Calculated properties

compound & case & method & remark & result \\
\hline
a free-standing (001) film of 6 cation layers cut from polar orthorhombic (Pca21) ZrO2 & polar axis c, 1×2 cell, with 2 × (OH⁻ added on the positive face and H⁺ added on the negative face) per 53 Å² cell & r2SCAN+rVV10 & not checked against measurements & mean bond length of OH bound to 2 cations (at the polarization's positive face) 2.21 Å; mean Bader charge of OH bound to 2 cations (at the polarization's positive face) -0.69 e \\
a free-standing (111) film of 5 cation layers cut from monoclinic (P21/c) HfO2 & with 3 H2O taken up on each face per 49 Å² cell & r2SCAN+rVV10 & not checked against measurements & mean bond length of OH bound to 2 cations (at the surface) 2.13 Å; mean Bader charge of OH bound to 2 cations (at the surface) -0.68 e; mean bond length of H2O bound to 1 cation (at the surface) 2.31 Å; mean Bader charge of H2O bound to 1 cation (at the surface) 0.02 e \\
polar o-phase (Pca21) Hf$_{0.5}$Zr$_{0.5}$O$_{2}$ (111) film with 5 layers of metal ions and vacuum on both sides & polar axis c, Hf and Zr in alternate planes, at +1.5% biaxial strain, with 1 × (OH⁻ added on the positive face and H⁺ added on the negative face) per 47 Å² cell & r2SCAN+rVV10 & not checked against measurements & mean bond length of OH bound to 2 cations (at the polarization's positive face) 2.29 Å; mean Bader charge of OH bound to 2 cations (at the polarization's positive face) -0.69 e \\